| formula | symmetry | system | functional | average volume per atom [Å³/atom] |
|---|---|---|---|---|
| SnSi2Ge3 | I-4m2 | - | DFT (PBEsol) | 23.6 |
| LiAlCo4Se8 | F-43m | - | revPBE | 19.5 |
| BaSrTiZrO6 | F-43m | biaxially strained by -0.8% in the (001) plane | DFT (PBEsol) | 13.1 |
| ZrWN2 | P4/mmm | - | AM05 | 10.7 |